At the HISS level, NbS2 (R-3m) (-3% uniaxial strain along [11-20], other dimensions held) shows a DOS within ~0.2 eV of E<sub>F</sub> of 0.449 states/eV per atom and a mean Fermi speed of 5.832 10⁵ m/s.
At the MS1 level, Sc<sub>2</sub>Ag (I4/mmm, #139) shows a DOS within ~0.2 eV of E<sub>F</sub> of 1.671 states/eV per atom and a mean Fermi speed of 2.315 10⁵ m/s.
According to vdW-DF2, TaMoSi<sub>3</sub>C<sub>5</sub> (R3m, #160) has a DOS within ~0.2 eV of E<sub>F</sub> of 0.394 states/eV per atom.
According to LAK, Ru<sub>2</sub>NiAl<sub>3</sub> (P4/mmm, #123) ([001] axis strained by +1.6%, remaining dimensions unchanged) has a DOS within ~0.2 eV of E<sub>F</sub> of 0.505 states/eV per atom.
At the PBEsol level, Ag4Au5Zn (P2/m) (+1% uniaxial strain along [100]) shows a DOS within ~0.2 eV of E<sub>F</sub> of 0.282 states/eV per atom, an E(ε) − E(0) of 0.615 meV/atom and a uniaxial normal stress (compression negative) of 1.118 GPa.
At the PBEsol level, Mn5Fe3 (Cmmm) (remark: doubtful) shows a DOS within ~0.2 eV of E<sub>F</sub> of 1.504 states/eV per atom, a spin polarisation in the vicinity of the Fermi level of -24.51 %, a Hill shear modulus of 152.0 GPa, a VRH-averaged elastic modulus E of 372.9 GPa, a Poisson's ratio ν<sub>H</sub> in the Hill approximation of 0.227 and an aggregate compressional wave velocity V<sub>P</sub> of 6.987 km s⁻¹.
According to AM05+SOC, Ti<sub>5</sub>Mo<sub>4</sub>Al (P4/mmm, #123) has a DOS within ~0.2 eV of E<sub>F</sub> of 1.375 states/eV per atom.
At the LDA level, Al4N2AsSb (P3m1) (at 15 GPa) shows a DOS within ~0.2 eV of E<sub>F</sub> of 0.246 states/eV per atom.
According to TM, corundum-type V<sub>2</sub>O<sub>3</sub> (R-3c, #167) (ε_[11-20] = +3%, uniaxial) has a DOS within ~0.2 eV of E<sub>F</sub> of 0.545 states/eV per atom, a spin polarisation in the vicinity of the Fermi level of 96.45 % and a maximum site-projected spin moment of 1.862 μ_B. Experimentally, unstrained V2O3 (R-3c) has an ordered moment of 1.2 μB (for V).
According to PBEsol, InGa2B2Bi5 (R3m) has a DOS within ~0.2 eV of E<sub>F</sub> of 0.190 states/eV per atom.
At the LDA level, Mn<sub>3</sub>Fe<sub>2</sub>Co<sub>2</sub> (R3m, #160) shows a DOS within ~0.2 eV of E<sub>F</sub> of 1.499 states/eV per atom.
According to PBEsol, CrMoO<sub>6</sub> (P4/mmm, #123) (at 5 GPa) has a DOS within ~0.2 eV of E<sub>F</sub> of 0.471 states/eV per atom.
At the mBEEF level, SrY<sub>3</sub>Mg<sub>4</sub> (P4/mmm, #123) shows a DOS within ~0.2 eV of E<sub>F</sub> of 1.016 states/eV per atom.
At the r²SCAN level, La<sub>2</sub>LuNiAl<sub>3</sub>Ge<sub>2</sub> (Amm2, #38) ([010] axis strained by +3%, remaining dimensions unchanged) shows a DOS within ~0.2 eV of E<sub>F</sub> of 0.472 states/eV per atom, an E(ε) − E(0) of 4.340 meV/atom and a uniaxial normal stress (compression negative) of 2.397 GPa.
At the r²SCAN level, Sr2Rh2Pd (Immm) shows a DOS within ~0.2 eV of E<sub>F</sub> of 0.673 states/eV per atom.
According to r²SCAN, Mn2SeTe (Pmmn) (remark: not the ground state) has a DOS within ~0.2 eV of E<sub>F</sub> of 0.142 states/eV per atom, a spin polarisation in the vicinity of the Fermi level of 37.93 % and a maximum site-projected spin moment of 4.508 μ_B.